First-principles data

At the PBEsol+DMFT level, Mo substituting for Ta (site 3 of 3) in VTa3NbC5 in R3m (16.7% Mo) shows a largest paramagnetic-state d-shell local moment at long times of 0.197 μ_B and a maximum equal-time d-shell moment of 1.768 μ_B.
At the GGA-PBEsol level, the (110) surface of TiNi2Sn in Fm-3m (4.3 Å film) shows an electronic DOS in a window of about ±0.2 eV centered on the Fermi energy of 0.999 states/eV per atom.
According to r²SCAN, La5In3O in Fmmm, no. 69 has a unit-cell parameter a of 12.17 Å, a lattice parameter b of 12.17 Å and a unit-cell edge length c of 15.01 Å.
According to r²SCAN, a (11-20) slab of Sc4C2SSe in P-6m2, no. 187 (8.6 Å slab) has an E_vac − E_CBM of 3.82 eV.
According to PBEsol+DMFT, CoSnF6 in R-3, no. 148 has a largest paramagnetic-state d-shell local moment at long times of 2.924 μ_B and a maximum equal-time d-shell moment of 2.937 μ_B.
According to DFT-LDA, a (110) slab of MgNiN in P4/mmm, no. 123 (6.6 Å slab) has an electronic DOS in a window of about ±0.2 eV centered on the Fermi energy of 0.552 states/eV per atom, a spin polarisation in the vicinity of the Fermi level of -5.13 % and a maximum local spin moment of 0.293 μ_B.
According to MS-PBEl, a (010) slab of Hf2ZrTiN2 in Amm2, no. 38 (11.2 Å slab) has an electronic DOS in a window of about ±0.2 eV centered on the Fermi energy of 0.739 states/eV per atom.
At the r²SCAN level, In5CP2N2 in C2/m, no. 12 shows a reflectance at 589 nm of 31.22 %, a refractive index at a wavelength of 589 nm of 3.124, a k at 589 nm of 1.077, a refractive index at a wavelength of 193 nm of 1.252 and a k at 193 nm of 1.911.
According to GGA-PBEsol, the (101) surface of TlSe-type TlInTe2 in I4/mcm (5.4 Å film) has an E_vac − E_CBM of 4.04 eV.
According to GGA-PBEsol, a neutral vacant magnesium site in Mg2Pt9Ga in P4/mmm, no. 123 (24 atoms per supercell, pure elements as reference) has a defect formation enthalpy ΔH_f of 3.54 eV.
At the HSE level, a (110) slab of Y2CoZn in P4/mmm, no. 123 (4.8 Å slab) (remark: doubtful) shows a work function of 3.28 eV.
According to HSE, a neutral oxygen interstitial in Pd5CuAl6 in P2/m, no. 10 (24 atoms per supercell, pure elements as reference) (remark: doubtful: it includes the strain energy of another functional's geometry) has a defect formation enthalpy ΔH_f of -1.12 eV.
At the r2SCAN+D3(BJ) level, an atomically thin sheet of TiMoS4 in Cm, no. 8 (2-layer) (remark: doubtful) shows an ionisation energy of 6.34 eV.
Measurements on Cu2ZnSiSe4 (Pmn21) find a band gap of 2.2 eV (orthorhombic, wurtzite-derived). At the evGW0@r2SCAN level, Cu2ZnSiSe4 in Pmn21 shows a theoretical largest gap near E_F of 1.243 eV and a theoretical ε(lowest unoccupied) − ε(highest occupied) of 1.243 eV.
According to OFR2, a neutral vacant gold site in MgAuSb in I-4m2, no. 119 ((001)-oriented, in-plane biaxial strain of -2%, supercell size 24 atoms) has an electronic DOS in a window of about ±0.4 eV centered on the Fermi energy of 0.142 states/eV per atom.
At the GGA-PBEsol level, a lithium substitutional on zinc (site 1 of 3) in EuZn11 in I4_1/amd, no. 141 (1 out of 22) shows a substitution energy of -0.43 eV.
At the HSEsol level, a (10-10) slab of Pd6Sb2P in P-62m, no. 189 (18.0 Å slab) shows a theoretical bandgap of 0.00 eV.
At the HISS level, a (110) film of V3W6Cr2 (about 8 Å thick (on the ordered crystal's own axes), with Mo for the outermost Cr) shows a work function of 4.71 eV.
At the r²SCAN level, a copper substitutional on mercury in MgHgZn2S4 in I-42m, no. 121 (1 out of 4) (remark: doubtful: the moment doesn't fit the electron count, so bands are partly filled on this k-mesh) shows a total spin magnetic moment of the cell of 0.833 μ_B and a maximum local spin moment of 0.351 μ_B.
According to LDA (VWN), Rh4CuAl3 in R-3m, no. 166 has an electronic DOS in a window of about ±0.4 eV centered on the Fermi energy of 0.380 states/eV per atom.
According to r²SCAN, an indium substitutional on tin in Ni2AuSn in I4/mmm, no. 139 (1 out of 8) (remark: doubtful) has an electronic DOS in a window of about ±0.4 eV centered on the Fermi energy of 0.525 states/eV per atom.
According to HSE, a neutral vacant thallium site in NaTlS3 in Cm, no. 8 (30 atoms per supercell, pure elements as reference) (remark: doubtful: it includes the strain energy of another functional's geometry) has a defect formation enthalpy ΔH_f of 1.43 eV.
At the r²SCAN level, the (101) surface of MnCo4 in I4/m (8.7 Å film) shows a net spin moment of 2.19 μ_B/atom.
At the HSE level, a sulfur substitutional on antimony in Al4As3Sb in I2_12_12_1, no. 24 (1 out of 4) shows a theoretical largest gap near E_F of 1.499 eV and a theoretical ε(lowest unoccupied) − ε(highest occupied) of 0.000 eV.